KBe2B3O7 (C2/c) (at 600 K) was studied in r²SCAN, where its lattice thermal conductivity within one 100 nm grain (a) equals 3.3 W/(m K), its lattice thermal conductivity within one 100 nm grain (b) equals 3.0 W/(m K) and its lattice thermal conductivity within one 100 nm grain (c) equals 1.6 W/(m K). C16H6O10Ti2 (I4122, No. 98) (at 300 kelvin) was studied in r2SCAN+rVV10, where its lattice thermal conductivity within one 100 nm grain (c) equals 1.9 W/(m K). Within r²SCAN, CaBa2B6O12 (R-3c, No. 167) (at 300 kelvin) is found to have a lattice thermal conductivity within one 100 nm grain (a) of 2.1 W/(m K), a lattice thermal conductivity within one 100 nm grain (b) of 2.1 W/(m K) and a lattice thermal conductivity within one 100 nm grain (c) of 1.4 W/(m K). Within r²SCAN, RbZn2BO3Br2 (R32, No. 155) (at 300 kelvin) is found to have a lattice thermal conductivity within one 100 nm grain (a) of 1.2 W/(m K), a lattice thermal conductivity within one 100 nm grain (b) of 1.2 W/(m K) and a lattice thermal conductivity within one 100 nm grain (c) of 0.63 W/(m K). CoCu2F6 (Cc, No. 9) (at 300 kelvin) was studied in r2SCAN+U, where its lattice thermal conductivity within one 100 nm grain (a) equals 1.4 W/(m K), its lattice thermal conductivity within one 100 nm grain (b) equals 1.3 W/(m K) and its lattice thermal conductivity within one 100 nm grain (c) equals 0.94 W/(m K). SrCu2B2O6 (I-42m, No. 121) (at 300 kelvin) was studied in r²SCAN, where its lattice thermal conductivity within one 100 nm grain (a) equals 2.3 W/(m K), its lattice thermal conductivity within one 100 nm grain (b) equals 2.3 W/(m K) and its lattice thermal conductivity within one 100 nm grain (c) equals 1.1 W/(m K). Within r²SCAN, SbB3O6 (C2, No. 5) (at 600 kelvin) is found to have a lattice thermal conductivity within one 100 nm grain (a) of 5.2 W/(m K), a lattice thermal conductivity within one 100 nm grain (b) of 2.3 W/(m K) and a lattice thermal conductivity within one 100 nm grain (c) of 2.4 W/(m K). Within r²SCAN, Ca3RhC3N3 (P63/m, No. 176) (at 300 kelvin) is found to have a lattice thermal conductivity within one 100 nm grain (a) of 1.4 W/(m K), a lattice thermal conductivity within one 100 nm grain (b) of 1.4 W/(m K) and a lattice thermal conductivity within one 100 nm grain (c) of 2.6 W/(m K). Within r2SCAN+U, Y2CoS2O14Te2 (P-1, No. 2) (at 300 kelvin) is found to have a lattice thermal conductivity within one 100 nm grain (a) of 2.3 W/(m K), a lattice thermal conductivity within one 100 nm grain (b) of 1.6 W/(m K) and a lattice thermal conductivity within one 100 nm grain (c) of 1.6 W/(m K). Mo2FeCsO8 (P-3, No. 147) (at 300 kelvin) was studied in r2SCAN+U, where its lattice thermal conductivity within one 100 nm grain (a) equals 1.6 W/(m K), its lattice thermal conductivity within one 100 nm grain (b) equals 1.6 W/(m K) and its lattice thermal conductivity within one 100 nm grain (c) equals 0.49 W/(m K). RhZnSr2O6 (P21/c, No. 14) (at 300 kelvin) was studied in r²SCAN, where its lattice thermal conductivity within one 100 nm grain (a) equals 2.1 W/(m K), its lattice thermal conductivity within one 100 nm grain (b) equals 2.1 W/(m K) and its lattice thermal conductivity within one 100 nm grain (c) equals 2.0 W/(m K). Within r²SCAN, CuP2O6 (C2/c) (at 300 K) is found to have a lattice thermal conductivity within one 100 nm grain (a) of 0.94 W/(m K), a lattice thermal conductivity within one 100 nm grain (b) of 1.8 W/(m K) and a lattice thermal conductivity within one 100 nm grain (c) of 1.9 W/(m K). Within r²SCAN, anhydrite (CaSO4) (at 300 kelvin) is found to have a lattice thermal conductivity within one 100 nm grain (a) of 4.8 W/(m K), a lattice thermal conductivity within one 100 nm grain (b) of 5.4 W/(m K) and a lattice thermal conductivity within one 100 nm grain (c) of 4.8 W/(m K). Gd(SO4)Cl (P21/c) (at 300 K) was studied in r²SCAN, where its lattice thermal conductivity within one 100 nm grain (b) equals 1.3 W/(m K). Within r²SCAN, Gd2ZnS2O14Te2 (P-1, No. 2) (at 300 kelvin) is found to have a lattice thermal conductivity within one 100 nm grain (a) of 2.0 W/(m K), a lattice thermal conductivity within one 100 nm grain (b) of 1.4 W/(m K) and a lattice thermal conductivity within one 100 nm grain (c) of 1.4 W/(m K). CrCsP2S7 (C2, No. 5) (at 600 kelvin) was studied in r²SCAN, where its lattice thermal conductivity within one 100 nm grain (a) equals 0.90 W/(m K), its lattice thermal conductivity within one 100 nm grain (b) equals 0.49 W/(m K) and its lattice thermal conductivity within one 100 nm grain (c) equals 0.16 W/(m K). Within r²SCAN, Sn3WP6O24 (R3, No. 146) (at 300 kelvin) is found to have a lattice thermal conductivity within one 100 nm grain (c) of 1.1 W/(m K). Cs2Al2O9P2 (P-1, No. 2) (at 300 kelvin) was studied in r²SCAN, where its lattice thermal conductivity within one 100 nm grain (a) equals 1.7 W/(m K) and its lattice thermal conductivity within one 100 nm grain (b) equals 1.8 W/(m K).